{"formula": "V_O near the amorphous-Al2O3/ZnO(11-20) interface", "case": "interface 1, depth 1.7 Å into a-Al2O3, 3 aluminum neighbors", "xc": "HSE06", "remark": "one site in one model; one charge is only metastable; a nearby site is lower; a lower state of another sort isn't counted; a lower structure may be missing; this method missed its lab check; includes rebonding", "vertical level above valence band of ZnO (charge +1 to +2) [eV]": 0.72, "relaxation energy after the vertical transition (charge +1 to +2) [eV]": 2.93, "mass-weighted displacement ΔQ between the charge states (+2/+1) [amu^½ Å]": 13.6}